DFT results

Compound, Space group, Method, Remark, Result
AlTiO3, P1, r2SCAN+U shifted to the HSE06 gap, -, calculated optical absorption onset relative to Eg 0.07 eV; optical absorption edge at 10 μm⁻¹ (direct transitions only) 2.83 eV; direct contribution to the absorption coefficient at 589 nm 0.00 per μm; ideal solar cell efficiency for a 0.5 μm thick absorber with direct absorption only 14.4 %
PdBrCl, P21/c, r2SCAN+rVV10 shifted to the HSE06 gap, -, calculated optical absorption onset relative to Eg 0.09 eV; optical absorption edge at 10 μm⁻¹ (direct transitions only) 2.36 eV; direct contribution to the absorption coefficient at 589 nm 0.00 per μm; ideal solar cell efficiency for a 0.5 μm thick absorber with direct absorption only 15.0 %
Br2 Ge1 Sr4 Te1, "P2/m, #10", r2SCAN+rVV10 shifted to the HSE06 gap, -, calculated optical absorption onset relative to Eg 0.04 eV; optical absorption edge at 10 μm⁻¹ (direct transitions only) 1.61 eV; direct contribution to the absorption coefficient at 589 nm 19 per μm; ideal solar cell efficiency for a 0.5 μm thick absorber with direct absorption only 15.3 %
Ba1 F9 Pd3, "C2221, #20", r2SCAN shifted to the HSE06 gap, -, calculated optical absorption onset relative to Eg 0.00 eV; optical absorption edge at 10 μm⁻¹ (direct transitions only) 1.13 eV; direct contribution to the absorption coefficient at 589 nm 1.2 per μm; ideal solar cell efficiency for a 0.5 μm thick absorber with direct absorption only 25.2 %
Hg3 Rb2 Te4, "Pbcn, #60", r2SCAN+rVV10 shifted to the HSE06 gap, -, calculated optical absorption onset relative to Eg 0.09 eV; optical absorption edge at 10 μm⁻¹ (direct transitions only) 2.32 eV; direct contribution to the absorption coefficient at 589 nm 2.4 per μm; ideal solar cell efficiency for a 0.5 μm thick absorber with direct absorption only 22.7 %
Tl3Nd2YTe6, C2/m, r2SCAN+rVV10 shifted to the HSE06 gap, 4f levels left out, calculated optical absorption onset relative to Eg 1.28 eV; optical absorption edge at 10 μm⁻¹ (direct transitions only) 2.77 eV; direct contribution to the absorption coefficient at 589 nm 0.12 per μm; ideal solar cell efficiency for a 0.5 μm thick absorber with direct absorption only 6.1 %
Ba3Sb4, Fdd2, r2SCAN+rVV10 shifted to the HSE06 gap, -, calculated optical absorption onset relative to Eg 0.29 eV; optical absorption edge at 10 μm⁻¹ (direct transitions only) 1.41 eV; direct contribution to the absorption coefficient at 589 nm 35 per μm; ideal solar cell efficiency for a 0.5 μm thick absorber with direct absorption only 22.0 %
Ba2 Mn1 O4, "I4/mmm, #139", r2SCAN+U shifted to the HSE06 gap, -, calculated optical absorption onset relative to Eg 0.20 eV; optical absorption edge at 10 μm⁻¹ (direct transitions only) 2.62 eV; direct contribution to the absorption coefficient at 589 nm 9.0 per μm; ideal solar cell efficiency for a 0.5 μm thick absorber with direct absorption only 21.6 %
Cs2 O12 Pu3 Ru1, "C2/m, #12", r2SCAN shifted to the HSE06 gap, -, calculated optical absorption onset relative to Eg 0.24 eV; optical absorption edge at 10 μm⁻¹ (direct transitions only) 2.46 eV; direct contribution to the absorption coefficient at 589 nm 2.8 per μm; ideal solar cell efficiency for a 0.5 μm thick absorber with direct absorption only 20.3 %
C20H10Br2N2, "C2/c, #15", r2SCAN+rVV10 shifted to the HSE06 gap, -, calculated optical absorption onset relative to Eg 0.02 eV; optical absorption edge at 10 μm⁻¹ (direct transitions only) 2.87 eV; direct contribution to the absorption coefficient at 589 nm 0.00 per μm; ideal solar cell efficiency for a 0.5 μm thick absorber with direct absorption only 12.8 %
Au1 Np1 Rb1 S3, "Cmcm, #63", r2SCAN+rVV10 shifted to the HSE06 gap, -, calculated optical absorption onset relative to Eg 0.10 eV; optical absorption edge at 10 μm⁻¹ (direct transitions only) 2.27 eV; direct contribution to the absorption coefficient at 589 nm 2.4 per μm; ideal solar cell efficiency for a 0.5 μm thick absorber with direct absorption only 20.9 %
Bi1 Ca2 Hf1 O6, "R3, #146", r2SCAN shifted to the HSE06 gap, -, calculated optical absorption onset relative to Eg 0.10 eV; optical absorption edge at 10 μm⁻¹ (direct transitions only) 1.21 eV; direct contribution to the absorption coefficient at 589 nm 0.00 per μm; ideal solar cell efficiency for a 0.5 μm thick absorber with direct absorption only 12.6 %
Br6 Cu1 Tc1, "C2/m, #12", r2SCAN+rVV10 shifted to the HSE06 gap, -, calculated optical absorption onset relative to Eg 0.09 eV; optical absorption edge at 10 μm⁻¹ (direct transitions only) 1.89 eV; ideal solar cell efficiency for a 0.5 μm thick absorber with direct absorption only 28.4 %
CaSnN2, I-42d, r2SCAN shifted to the HSE06 gap, -, calculated optical absorption onset relative to Eg 0.04 eV; optical absorption edge at 10 μm⁻¹ (direct transitions only) 3.43 eV; direct contribution to the absorption coefficient at 589 nm 0.00 per μm; ideal solar cell efficiency for a 0.5 μm thick absorber with direct absorption only 14.4 %
Fr1 Li1 Te1, "P4/nmm, #129", r2SCAN shifted to the HSE06 gap + SOC, -, calculated optical absorption onset relative to Eg 0.17 eV; optical absorption edge at 10 μm⁻¹ (direct transitions only) 3.36 eV; direct contribution to the absorption coefficient at 589 nm 0.00 per μm; ideal solar cell efficiency for a 0.5 μm thick absorber with direct absorption only 10.7 %
As1 Sb3 Te6, "P21/m, #11", r2SCAN shifted to the HSE06 gap + SOC, -, calculated optical absorption onset relative to Eg 0.15 eV; optical absorption edge at 10 μm⁻¹ (direct transitions only) 0.90 eV; direct contribution to the absorption coefficient at 589 nm 64 per μm; ideal solar cell efficiency for a 0.5 μm thick absorber with direct absorption only 5.2 %
As3 Ge1 Na5, "P21/c, #14", r2SCAN shifted to the HSE06 gap, -, calculated optical absorption onset relative to Eg 0.08 eV; optical absorption edge at 10 μm⁻¹ (direct transitions only) 1.83 eV; direct contribution to the absorption coefficient at 589 nm 20 per μm; ideal solar cell efficiency for a 0.5 μm thick absorber with direct absorption only 30.9 %
Co1 Ge1 O6 Tl2, "R3, #146", r2SCAN+U shifted to the HSE06 gap, -, calculated optical absorption onset relative to Eg 0.96 eV; optical absorption edge at 10 μm⁻¹ (direct transitions only) 2.83 eV; direct contribution to the absorption coefficient at 589 nm 1.4 per μm; ideal solar cell efficiency for a 0.5 μm thick absorber with direct absorption only 13.2 %
Cl6 Hg1 Pd1, "P-31c, #163", r2SCAN+rVV10 shifted to the HSE06 gap, -, calculated optical absorption onset relative to Eg 0.10 eV; optical absorption edge at 10 μm⁻¹ (direct transitions only) 2.94 eV; direct contribution to the absorption coefficient at 589 nm 0.00 per μm; ideal solar cell efficiency for a 0.5 μm thick absorber with direct absorption only 14.2 %
CsPaI6, R-3m, r2SCAN+rVV10 shifted to the HSE06 gap, -, calculated optical absorption onset relative to Eg 0.19 eV; optical absorption edge at 10 μm⁻¹ (direct transitions only) 2.99 eV; direct contribution to the absorption coefficient at 589 nm 0.00 per μm; ideal solar cell efficiency for a 0.5 μm thick absorber with direct absorption only 12.7 %
C13H11ClN2OPt, "P-1, #2", r2SCAN+rVV10 shifted to the HSE06 gap, -, calculated optical absorption onset relative to Eg 0.12 eV; optical absorption edge at 10 μm⁻¹ (direct transitions only) 2.14 eV; ideal solar cell efficiency for a 0.5 μm thick absorber with direct absorption only 24.5 %
Ag2 K1 P1 S3 Se1, "Cm, #8", r2SCAN shifted to the HSE06 gap, -, calculated optical absorption onset relative to Eg 1.14 eV; optical absorption edge at 10 μm⁻¹ (direct transitions only) 3.40 eV; direct contribution to the absorption coefficient at 589 nm 0.00 per μm; ideal solar cell efficiency for a 0.5 μm thick absorber with direct absorption only 2.3 %
selenium disulfide (SeS2), "P1, #1", r2SCAN+rVV10 shifted to the HSE06 gap, -, calculated optical absorption onset relative to Eg 0.63 eV; optical absorption edge at 10 μm⁻¹ (direct transitions only) 3.38 eV; direct contribution to the absorption coefficient at 589 nm 0.00 per μm; ideal solar cell efficiency for a 0.5 μm thick absorber with direct absorption only 3.0 %
Cs2NpSnTe4, P2/m, r2SCAN+rVV10 shifted to the HSE06 gap, -, calculated optical absorption onset relative to Eg 0.00 eV; optical absorption edge at 10 μm⁻¹ (direct transitions only) 2.41 eV; direct contribution to the absorption coefficient at 589 nm 8.8 per μm; ideal solar cell efficiency for a 0.5 μm thick absorber with direct absorption only 16.0 %